DFT results

triclinic SrAg(SO<sub>4</sub>)<sub>2</sub> (P-1); r²SCAN; phonon free energy F<sub>ph</sub>(50 K): 85 meV atom⁻¹; phonon free energy F<sub>ph</sub>(100 K): 83 meV atom⁻¹; phonon free energy F<sub>ph</sub>(200 K): 71 meV atom⁻¹; phonon free energy F<sub>ph</sub>(298 K): 53 meV atom⁻¹; phonon free energy F<sub>ph</sub>(600 K): -36 meV atom⁻¹; phonon free energy F<sub>ph</sub>(1000 K): -205 meV atom⁻¹
monoclinic BaI<sub>2</sub>·2H<sub>2</sub>O (C2/c); r²SCAN; phonon free energy F<sub>ph</sub>(50 K): 153 meV atom⁻¹; phonon free energy F<sub>ph</sub>(100 K): 149 meV atom⁻¹; phonon free energy F<sub>ph</sub>(200 K): 132 meV atom⁻¹; phonon free energy F<sub>ph</sub>(298 K): 107 meV atom⁻¹; phonon free energy F<sub>ph</sub>(600 K): 2 meV atom⁻¹; phonon free energy F<sub>ph</sub>(1000 K): -185 meV atom⁻¹
triclinic ZnIn<sub>2</sub>Se<sub>2</sub>S<sub>2</sub> (P1); r²SCAN+rVV10; phonon free energy F<sub>ph</sub>(50 K): 31 meV atom⁻¹; phonon free energy F<sub>ph</sub>(100 K): 26 meV atom⁻¹; phonon free energy F<sub>ph</sub>(200 K): 5 meV atom⁻¹; phonon free energy F<sub>ph</sub>(298 K): -27 meV atom⁻¹; phonon free energy F<sub>ph</sub>(600 K): -166 meV atom⁻¹; phonon free energy F<sub>ph</sub>(1000 K): -411 meV atom⁻¹
Ba3Si4P6 (P21/m); r²SCAN; phonon free energy F<sub>ph</sub>(50 K): 44 meV atom⁻¹; phonon free energy F<sub>ph</sub>(100 K): 40 meV atom⁻¹; phonon free energy F<sub>ph</sub>(200 K): 24 meV atom⁻¹; phonon free energy F<sub>ph</sub>(298 K): -2 meV atom⁻¹; phonon free energy F<sub>ph</sub>(600 K): -120 meV atom⁻¹; phonon free energy F<sub>ph</sub>(1000 K): -336 meV atom⁻¹
VW3Se8 (P-6m2); r²SCAN+rVV10; phonon free energy F<sub>ph</sub>(50 K): 35 meV atom⁻¹; phonon free energy F<sub>ph</sub>(100 K): 32 meV atom⁻¹; phonon free energy F<sub>ph</sub>(200 K): 16 meV atom⁻¹; phonon free energy F<sub>ph</sub>(298 K): -11 meV atom⁻¹; phonon free energy F<sub>ph</sub>(600 K): -136 meV atom⁻¹; phonon free energy F<sub>ph</sub>(1000 K): -360 meV atom⁻¹
Ra2MgMoO6 (Fm-3m); r²SCAN; phonon free energy F<sub>ph</sub>(50 K): 57 meV atom⁻¹; phonon free energy F<sub>ph</sub>(100 K): 55 meV atom⁻¹; phonon free energy F<sub>ph</sub>(200 K): 44 meV atom⁻¹; phonon free energy F<sub>ph</sub>(298 K): 24 meV atom⁻¹; phonon free energy F<sub>ph</sub>(600 K): -73 meV atom⁻¹; phonon free energy F<sub>ph</sub>(1000 K): -259 meV atom⁻¹
hexagonal Ba<sub>3</sub>SbBO<sub>3</sub> (P6<sub>3</sub>/mmc); r²SCAN+rVV10; phonon free energy F<sub>ph</sub>(50 K): 57 meV atom⁻¹; phonon free energy F<sub>ph</sub>(100 K): 53 meV atom⁻¹; phonon free energy F<sub>ph</sub>(200 K): 34 meV atom⁻¹; phonon free energy F<sub>ph</sub>(298 K): 6 meV atom⁻¹; phonon free energy F<sub>ph</sub>(600 K): -118 meV atom⁻¹; phonon free energy F<sub>ph</sub>(1000 K): -336 meV atom⁻¹
monoclinic Cs<sub>2</sub>UO<sub>2</sub>Se<sub>2</sub> (C2/m); r²SCAN+rVV10; phonon free energy F<sub>ph</sub>(50 K): 33 meV atom⁻¹; phonon free energy F<sub>ph</sub>(100 K): 26 meV atom⁻¹; phonon free energy F<sub>ph</sub>(200 K): 0.0 meV atom⁻¹; phonon free energy F<sub>ph</sub>(298 K): -36 meV atom⁻¹; phonon free energy F<sub>ph</sub>(600 K): -189 meV atom⁻¹; phonon free energy F<sub>ph</sub>(1000 K): -449 meV atom⁻¹
tetragonal AlPSe<sub>4</sub> (P-42c); r²SCAN+rVV10; phonon free energy F<sub>ph</sub>(50 K): 37 meV atom⁻¹; phonon free energy F<sub>ph</sub>(100 K): 31 meV atom⁻¹; phonon free energy F<sub>ph</sub>(200 K): 10 meV atom⁻¹; phonon free energy F<sub>ph</sub>(298 K): -21 meV atom⁻¹; phonon free energy F<sub>ph</sub>(600 K): -158 meV atom⁻¹; phonon free energy F<sub>ph</sub>(1000 K): -398 meV atom⁻¹
monoclinic Ag<sub>2</sub>Mn<sub>2</sub>AlS<sub>6</sub> (C2/m); r²SCAN; phonon free energy F<sub>ph</sub>(50 K): 36 meV atom⁻¹; phonon free energy F<sub>ph</sub>(100 K): 32 meV atom⁻¹; phonon free energy F<sub>ph</sub>(200 K): 14 meV atom⁻¹; phonon free energy F<sub>ph</sub>(298 K): -15 meV atom⁻¹; phonon free energy F<sub>ph</sub>(600 K): -143 meV atom⁻¹; phonon free energy F<sub>ph</sub>(1000 K): -373 meV atom⁻¹
tetragonal CuFeAlO<sub>4</sub> (P4<sub>1</sub>22); r²SCAN+U; phonon free energy F<sub>ph</sub>(50 K): 70 meV atom⁻¹; phonon free energy F<sub>ph</sub>(100 K): 69 meV atom⁻¹; phonon free energy F<sub>ph</sub>(200 K): 62 meV atom⁻¹; phonon free energy F<sub>ph</sub>(298 K): 48 meV atom⁻¹; phonon free energy F<sub>ph</sub>(600 K): -30 meV atom⁻¹; phonon free energy F<sub>ph</sub>(1000 K): -189 meV atom⁻¹
CoO2 (C2/m); r²SCAN+U+rVV10; phonon free energy F<sub>ph</sub>(50 K): 85 meV atom⁻¹; phonon free energy F<sub>ph</sub>(100 K): 84 meV atom⁻¹; phonon free energy F<sub>ph</sub>(200 K): 79 meV atom⁻¹; phonon free energy F<sub>ph</sub>(298 K): 69 meV atom⁻¹; phonon free energy F<sub>ph</sub>(600 K): 5 meV atom⁻¹; phonon free energy F<sub>ph</sub>(1000 K): -134 meV atom⁻¹